Formula & Case & Functional & Remark & Radial distance R of the 2 nearest N atoms from Ni [Å] & 3rd shortest Ni–N interatomic distance [Å] & Interatomic distance r(Ni–N) to the 4th closest N atom [Å] \\
\hline
w-aluminium nitride & Ni on the Al site, charge -1, 2 unpaired electrons & PBEsol & from a small supercell, whose images affect the defect strongly & 1.98 & 1.99 & 2.01 \\